First-principles data

Formula; Space group; Case; Method; Remark; Result; experimental value
ZrMoN2 (zirconium molybdenum nitride); P4/mmm; constrained to the ZrHfN2 lattice; PBEsol; -; bulk modulus B 222 GPa; -
K4AgAuBi2 intermetallic; C2/m; (100) in-plane biaxial strain of +1%; PBE+D3(BJ); -; cell volume per atom 35 Å³/atom; -
InSbNAs; P3m1; -; LDA (VWN); -; density of electronic states g(E) within roughly 0.2 eV on either side of the Fermi level 0.071 states/eV per atom; -
Al2PSb; R3m; -1.5% biaxial strain in the (10-10) plane; WC; -; theoretical bandgap 0.2 eV; -
WMoGeSi3; Amm2; uniaxially strained by +1% along [100]; PBEsol; doubtful; density of electronic states g(E) within roughly 0.2 eV on either side of the Fermi level 0.110 states/eV per atom; -
Sn7C3Ge4; R3m; -; PET-MAD-S 1.6 (machine-learned potential); -; formation enthalpy 0.6 eV atom⁻¹; -
PtPd; I41/amd; +2.4% shear strain between [001] and [110]; EAM (force field); -; "energy difference ΔE with respect to the unstrained lattice 2.348 meV atom⁻¹; stress in shear 2.117 GPa"; -
rock-salt CrN; Fm-3m; -; PBE; not the ground state; total magnetic moment per atom 1.3 μB/atom; -
Sr2PbSnF8 (strontium lead tin fluoride); P4mm; constrained to the Ba2PbSnF8 lattice; LDA; -; theoretical bandgap 3.5 eV; -
Bi2CuSn intermetallic; C2/m; pressure: 0.5 GPa; TPSS; -; cell volume per atom 25 Å³/atom; -
InGaN2; P3m1; +2.4% uniaxial strain along [0001]; PBEsol; -; "lattice parameter a 3.335 Å; lattice parameter c 5.633 Å; calculated density 6.507 g/cm³; nearest-neighbor distance averaged over all atoms 2.005 Å; shortest N–neighbor distance in the first coordination shell 1.941 Å; first-shell N bond distance (max.) 2.197 Å"; -
L12 Ni3Si; -; -; PBEsol; -; "calculated density 8.174 g/cm³; nearest-neighbor distance averaged over all atoms 2.448 Å; lattice parameter a 3.462 Å; ⟨d⟩ from the Si site to its 12 NNs 2.448 Å"; density = 7.905 g/cm³ (Cu3Au type), a = 3.5 Å (L1_2)
HfZrTiS6; R3; -; PBE+D3(BJ); -; "calculated density 4.597 g/cm³; nearest-neighbor distance averaged over all atoms 2.463 Å; lattice parameter a 6.128 Å; lattice parameter c 16.99 Å; ⟨d⟩ from the S site to its 3 NNs 2.503 Å"; -
Mg6ZnS7; R-3m; -2.25% biaxial strain in the (0001) plane; PBE; -; "energy difference ΔE with respect to the unstrained lattice 9.743 meV atom⁻¹; direction-averaged in-plane stress σip (positive for tension) -4.057 GPa"; -
Ti2N2FBr; -; sheet, +1% equibiaxial in-plane strain; RPBE; doubtful; ionization potential 6.4 eV; -
GeSSe; -; sheet, +1% equibiaxial in-plane strain; PBE+D3(BJ); -; theoretical smallest valence-to-conduction band gap at the same k-point 0.734 eV; -
Sn2ZrTiO6 (tin zirconium titanium oxide); R3m; -; PBE; -; cell volume per atom 14 Å³/atom; -
AgSb2Au; Cmmm; pressure: 1.5 GPa; LDA; -; "first-shell Sb bond distance (max.) 3.187 Å; relative volume variation -1.720 %"; -
rutile SnO2; P42/mnm; -; LDA; -; minimum optical phonon frequency ω_min at the Γ point (imaginary modes negative) 30.65 cm⁻¹; -
MgZn5P (magnesium zinc phosphide); P4/mmm; -; PBE; doubtful: it includes the strain energy of another functional's geometry; formation enthalpy 0.0 eV atom⁻¹; -
CrI2; P21; -3% uniaxial strain along [100]; HSE06; -; total magnetic moment per atom 0.0 μB/atom; -
Ag4Se3; R-3m; -; WC; doubtful: it includes the strain energy of another functional's geometry; formation enthalpy 0.1 eV atom⁻¹; -
ScVNb2O8 (scandium vanadium niobium oxide); C222; constrained to the ScAlNb2O8 lattice; r²SCAN; -; "nearest-neighbor distance averaged over all atoms 1.968 Å; ⟨d⟩ from the V site to its 6 NNs 1.994 Å"; -
CsRbMnCl4 (cesium rubidium manganese chloride); I4mm; AFM stacking of FM (101) layers; PBE0; -; total magnetic moment per atom 0.0 μB/atom; -
HfWN2; P-6m2; -; PBEsol; -; "c13 205.7 GPa; c33 460.1 GPa; c44 162.0 GPa; ν (Hill average) 0.273; isotropic aggregate VP 5.956 km/s; polycrystalline shear wave velocity 3.327 km/s"; -
CaZrPd4P4 (calcium zirconium palladium phosphide); C2/m; (100) in-plane biaxial strain of -1%; r²SCAN; -; cell volume per atom 16 Å³/atom; -
HfS2 (hafnium sulfide); Pa-3; -; vdW-DF-C09; -; relative energy (octahedral 1T polymorph taken as zero) 257.2 meV atom⁻¹; -
RuPtNiSi6 (ruthenium platinum nickel silicide); P3m1; -; PW91; -; formation enthalpy -0.3 eV atom⁻¹; -
ZrS3; P21/m; +1% biaxial strain in the (001) plane; LDA; -; cell volume per atom 20 Å³/atom; -
ilmenite MgSnO3; -; -; rigid-ion Morse (force field); without LO-TO splitting; top zone-centre optical mode 751 cm⁻¹; -
HfRuMoN3 (hafnium ruthenium molybdenum nitride); I4mm; -; PBE; -; density of electronic states g(E) within roughly 0.2 eV on either side of the Fermi level 0.726 states/eV per atom; -
CoAl intermetallic; P63/mmc; -; PBEsol; -; cell volume per atom 12 Å³/atom; -